GGA-PBEsol predicts that Pb₂SeTe (P4/nmm, no. 129) has a mean atomic volume of 30.9 Å^3/atom.
mBEEF predicts that the Ag-Pt-Ga compound AgPt₂Ga (I4/mmm, no. 139) has a mean atomic volume of 14.9 Å^3/atom.